compound; space group; functional; result
InTa5Zr2; P4/mmm; GGA-PBEsol; "logarithmic mean energy of the phonons that couple 11.7 meV; London penetration depth without defects 54 nm; coherence length without defects 31 nm; spread of the superconducting gap over the Fermi surface 37 %; product of λ and the phonons' mean square energy 190 meV²"
Y4SiSb2Br; I4/mmm; GGA-PBEsol; "logarithmic mean energy of the phonons that couple 14.6 meV; product of λ and the phonons' mean square energy 79 meV²"
In2TcZr2Li; P4/mmm; GGA-PBEsol; "logarithmic mean energy of the phonons that couple 12.1 meV; London penetration depth without defects 77 nm; coherence length without defects 48 nm; spread of the superconducting gap over the Fermi surface 52 %; product of λ and the phonons' mean square energy 213 meV²; thermodynamic critical field at 0 K 68 mT"
Lu2IrPd; Fm-3m; GGA-PBEsol; "logarithmic mean energy of the phonons that couple 10.4 meV; product of λ and the phonons' mean square energy 24 meV²"
LaH; Fm-3m; GGA-PBEsol; "logarithmic mean energy of the phonons that couple 14.8 meV; product of λ and the phonons' mean square energy 202 meV²"
RhZrGe; P-62m; GGA-PBEsol; "logarithmic mean energy of the phonons that couple 12.8 meV; London penetration depth without defects 95 nm; coherence length without defects 33 nm; spread of the superconducting gap over the Fermi surface 71 %; product of λ and the phonons' mean square energy 199 meV²"
LiMg2Tl; Fm-3m; GGA-PBEsol; "logarithmic mean energy of the phonons that couple 6.5 meV; London penetration depth without defects 54 nm; coherence length without defects 1061 nm; product of λ and the phonons' mean square energy 106 meV²; depairing current density without defects 3 MA/cm²"
D019 AlTi3; -; r²SCAN; "logarithmic mean energy of the phonons that couple 22.8 meV; product of λ and the phonons' mean square energy in r2SCAN 144 meV²"